Calculated properties

charge-compensated Al/Ga co-doped polar orthorhombic Hf0.5Zr0.5O2 (Pca2_1) with Al on 6.25% and Ga on 6.25% of cation sites and vacancies on 3.12% of O sites, cell and ions relaxed to zero stress, single Hf14Zr14Al2Ga2O62 SQS cell, single-domain state, 1 along the long axis, 3 along P measured from the fluorite phase / PBEsol (remark: not checked against measurements; the polar phase is strongly distorted) / e33 piezoelectric coefficient: -1.42 C/m2 / e31 piezoelectric coefficient: -1.32 C/m2 / e32 piezoelectric coefficient: -1.38 C/m2 / e15 piezoelectric coefficient: -0.15 C/m2 / e24 piezoelectric coefficient: 0.73 C/m2
amorphous In-Ga-Zn oxide (In:Ga:Zn = 1:2:1), Ga atom (neighbours O at 1.85, 1.86 and 1.93 Å; H at 1.54 Å; nearest metal Ga at 2.86 Å; 1.54 Å from the defect) at interstitial H (charge -1; as H on metal; nearest metals Ga at 1.5 Å, Ga at 2.7 Å, In at 2.8 Å, Ga at 3.0 Å and Ga at 3.0 Å) / r2SCAN (remark: such values missed their lab check; a learned potential made the glass; usually not the lowest form at this charge; includes a lasting rearrangement of the glass) / C_Q (e²qQ/h) of ⁷¹Ga: 24.1 MHz / quadrupole asymmetry parameter η: 0.71
amorphous multicomponent oxide with In, Ga and Zn cations in a mole ratio of 2:2:1, Ga atom (bonded to 4 O at 1.81 to 1.90 Å) (the higher in coupling of 2 such), pristine, quenched model 3 / HSE06 on r2SCAN geometries (remark: such values missed their lab check; a learned potential made the glass) / C_Q (e²qQ/h) of ⁷¹Ga: 19.2 MHz
amorphous Si3N4 with 4.3 NH2 and 4.3 NH per nm², reaction N-H* + Ru(dmbd)(CO)3 → N-Ru(CO)3(dmbd·H)* (Ru(dmbd)(CO)3 = tricarbonyl(2,3-dimethylbutadiene)ruthenium), 1.16 nm² cell / r2SCAN+rVV10 (remark: not checked against measurements; its edge-sharing tetrahedra may be unusually reactive; one patch of a glass that a learned potential made; the slab has a lower form) / reaction energy to the adsorbed products, relative to the separated reactants: 0.54 eV
H interstitial near the amorphous HfO2/amorphous In3GaZn2O8 interface, 3.6 Å from interface 2 in a-In3GaZn2O8, bonded to 1 O for q = +1 and to 1 Ga + 1 In for q = -1 / HSE06 (remark: one site in one model; one charge is only metastable; its depth differs with its charge; this method missed its lab check; includes rebonding) / ΔQ between the relaxed geometries of charge states +1 and -1: 10.9 amu^½ Å
dissociative ionization of gaseous SiF2(OH)2 to SiF2(OH)⁺ + OH + 2e⁻ by electron impact / ωB97M-V//ωB97X-D3(BJ) (remark: not checked against measurements) / thermochemical threshold at 0 K: 14.06 eV
AlH3F(ads) → AlH3(ads) + F(ads) on RhAl(110) with mixed Al/Rh termination / rev-vdW-DF2 (remark: this method missed its lab check) / activation energy from the adsorbed reactant: 1.20 eV
the gas-phase reaction Al(dmap)Cl2 → AlCl2 + dmap, dmap: 1-dimethylamino-2-propoxide / CCSD(T)//PBE0-D3(BJ) (remark: not checked against measurements) / molar enthalpy of reaction at 298 K: 618.1 kJ/mol
alpha-Al2O3 (space group R-3c), interstitial Rh, net spin 1 μB at charge +2 and 2 μB at charge +1 / HISS (remark: the carrier changes its orbital on the way; from an extrapolated curve; such barriers missed their lab check, and real ones can be far lower) / classical hole trapping barrier from configuration-coordinate potential energy curves, defect charge +1 before capture: 1.23 eV
the gas-phase dissociative ionization e⁻ + IrCp(py) → IrCp⁺ + pyridine + 2 e⁻, py: pyridine / ωB97M-V//ωB97X-D3(BJ) (remark: not checked against measurements) / thermochemical threshold at 0 K: 9.92 eV
amorphous multicomponent oxide with In, Ga and Zn cations in a mole ratio of 2:1:1, In atom (with a share of the trapped electrons; neighbours O at 2.09, 2.20, 2.21 and 2.30 Å; nearest metal In at 2.90 Å; 2.8 Å from the defect) at an O vacancy holding one H (charge -1; as H on metal; the missing O was bonded to 3 In and 1 Zn; nearest metals Zn at 1.9 Å, In at 2.2 Å, In at 2.2 Å, In at 2.8 Å and Zn at 3.5 Å) / HSE06 on r2SCAN geometries (remark: such values missed their lab check, which had only other elements; a learned potential made the glass; it may ionize in a larger cell; metals trap two of the electrons, and in HSE06 such forms are almost never as stable as charge +1) / ¹¹⁵In nuclear quadrupole coupling constant (C_Q): 393 MHz / quadrupole asymmetry parameter η: 0.16
4H-silicon carbide (space group P63mc, #186), F at the C position adjacent to a Si-site vacancy, 4H polytype, charge +2, spin 3/2, on the hexagonal site of Si and the quasi-cubic site of C, about Cs symmetry, nucleus: C with 3 Si at 1.84 to 1.85 Å, with the most spin, mean of 3 alike / HSE06 (remark: a state with opposed spins is lower; not HSE06's ground state) / isotropic ¹³C hyperfine coupling constant: 34.6 MHz / b(¹³C) (where A∥ = a + 2b): 21.4 MHz / Voronoi spin population of the atom: 0.770 electrons / integrated s spin density inside the atomic PAW sphere: 0.027 electrons / spin-up minus spin-down p occupation in the atom's PAW sphere: 0.364 electrons